First-principles data

hybrid DFT (HSE06) gives CsPtHCl6 (P1) a calculated E_gap of 2.82 eV.
DFT (r2SCAN) gives tetragonal Ga2Ni9V (P4/mmm) an absolute value of eQV_zz/h at the gallium nucleus of 1.24 MHz and a highest nuclear quadrupole resonance frequency of gallium of 0.620 MHz.
DFT (r2SCAN) predicts that tetragonal Ge2Ni2Tm (I4/mmm) has a R(450 nm) of 40 %, a R(550 nm) of 38 %, a R(633 nm) of 44 % and a R(650 nm) of 47 %.
r2SCAN+rVV10 gives orthorhombic Fr2MgSe2 (Ibam) a me*[001] of 0.23 m_0, an electron mass parallel to the a-axis of 0.23 m_0 and an electron effective mass along b of 0.24 m_0.
DFT (r2SCAN) predicts that tetragonal CuTa2W (P4/mmm) has an unscreened Drude plasma energy of 4.73 eV, a minimum Drude plasma frequency over polarization directions of 4.51 eV, a lowest-energy plasmon of 15.67 eV, a LSPR quality factor −ε′/ε″ (λ = 633 nm) of 0.07, a solar absorptance αs (opaque) of 41 % and a luminous transmittance of a 10 nm thick film of 21 %.
DFT (r2SCAN) predicts that hexagonal Ca2CuPdSb2 (P-6m2) has a Pd 4d orbital occupancy per atom of 9.5, a centre of gravity of the occupied Pd 4d states with respect to the Fermi energy of -2.72 eV, a Cu 3d orbital occupancy per atom of 9.8, a centre of gravity of the occupied Cu 3d states with respect to the Fermi energy of -2.82 eV, a Sb 5s orbital occupancy per atom of 1.7 and a centre of gravity of the occupied Sb 5s states with respect to the Fermi energy of -9.41 eV.
DFT (r2SCAN) gives CsRb2NpF6 (C2/m) a net magnetization of 0.40 μB per atom.
r2SCAN+U predicts that triclinic CoO6Pb2Te (P-1) has a 45 component of the elastic stiffness tensor in Voigt notation of -0.2 GPa, a 46 component of the elastic stiffness tensor in Voigt notation of -8.4 GPa and a 56 component of the elastic stiffness tensor in Voigt notation of 14.1 GPa.
DFT (r2SCAN) predicts that tetragonal AsCuPdSbSr (P4/nmm) has a principal EFG component Vzz at the Sr site of 1.33 ×10²¹ V/m², a Sr quadrupolar asymmetry parameter ηQ of 0.00, an absolute value of eQV_zz/h at the strontium nucleus of 9.84 MHz, a highest nuclear quadrupole resonance frequency of strontium of 1.64 MHz, a principal EFG component Vzz at the Cu site of -0.55 ×10²¹ V/m² and a Cu quadrupolar asymmetry parameter ηQ of 0.00.
DFT (r2SCAN) predicts that triclinic In2O6Zn3 (P1) has a Zn 3d orbital occupancy per atom of 9.9, an occupied Zn 3d band centre relative to the VBM of -4.33 eV, an In 5s orbital occupancy per atom of 0.6, an occupied In 5s band centre relative to the VBM of -4.99 eV, an In 5p orbital occupancy per atom of 0.7 and an occupied In 5p band centre relative to the VBM of -3.43 eV.
DFT (r2SCAN) predicts that monoclinic Al7Cu4Y3 (C2/m) has a bulk resistivity times mean free path along the axis where the product is largest of 24.6 ×10⁻¹⁶ Ω m².
DFT (r2SCAN) predicts that orthorhombic iron (Cmcm) has a principal EFG component Vzz at the Fe site of -0.97 ×10²¹ V/m² and a Fe quadrupolar asymmetry parameter ηQ of 0.30.
DFT (r2SCAN) gives tetragonal MoPdPtRh (P4mm) an E_form of -0.21 eV atom⁻¹.
DFT (r2SCAN) gives orthorhombic Ca2Ir2Mg (Immm) a net magnetization of 0.11 μB per atom.
DFT (r2SCAN) predicts that Cs2TlPaF8 (I-4m2) has a Pa 6d orbital occupancy per atom of 1.3, an occupied Pa 6d band centre relative to the VBM of -3.18 eV, a Pa 5f orbital occupancy per atom of 1.3, an occupied Pa 5f band centre relative to the VBM of -2.08 eV, a F 2p orbital occupancy per atom of 5.5 and an occupied F 2p band centre relative to the VBM of -1.93 eV.
DFT (r2SCAN) gives tetragonal AlO4Pt (I41md) a site-projected magnetic moment of Pt of 0.28 Bohr magnetons.
r2SCAN+U gives rhombohedral Cl6InNa2Np (R3) an average Bader charge of Na of 0.89 e, an average Bader charge of In of 0.82 e, an average Bader charge of Np of 2.11 e and an average Bader charge of Cl of -0.78 e.
DFT (r2SCAN) predicts that CuRuTaO6 (P42nm) has a magnitude of the Cu spin magnetic moment with spin-orbit coupling of 0.77 Bohr magnetons and a magnitude of the Ru spin magnetic moment with spin-orbit coupling of 1.37 Bohr magnetons.
r2SCAN+rVV10 shifted to the HSE06 gap predicts that monoclinic Ag3Br2Cl6Nb (C2/m) has a RI (long-wavelength limit) of 2.46, an optical dielectric constant of 6.05, a refractive index at 589 nm of 2.28, a Δn (long-wavelength limit) of 0.413, an optical birefringence at 589 nm of 0.220 and an energy at which direct absorption first reaches 1 per micrometre of 1.63 eV.
DFT (r2SCAN) gives cubic Co4PdSe8 (F-43m) an average Bader volume per Co atom of 10.3 Å³, an average Bader volume per Pd atom of 20.9 Å³ and an average Bader volume per Se atom of 23.2 Å³.
DFT (r2SCAN) predicts that monoclinic CoIr8Ni2 (C2/m) has a bulk resistivity times mean free path along the axis where the product is largest of 17.3 ×10⁻¹⁶ Ω m².
hybrid DFT (HSE06) gives monoclinic CSe3V3 (P21/m) a calculated minimum direct band gap of 0.10 eV.
hybrid DFT (HSE06) predicts that CaZnSnAs2 (Cmc21) has a calculated minimum direct band gap of 1.32 eV, a calculated fundamental gap including spin–orbit effects of 1.20 eV and a calculated smallest same-k valence-to-conduction gap with SOC of 1.31 eV.
DFT (r2SCAN) predicts that monoclinic Ag2Au8Pd (C2/m) has a plasma frequency ωp of 7.16 eV, a root-mean-square Fermi velocity of 11.0 ×10⁵ m/s, a bulk resistivity × electron mean free path of 10.8 ×10⁻¹⁶ Ω m², a lowest plasma frequency ωp of 6.95 eV, a largest principal value of ωp of 7.30 eV and a product of resistivity and electron mean free path along the most favourable axis of 10.6 ×10⁻¹⁶ Ω m².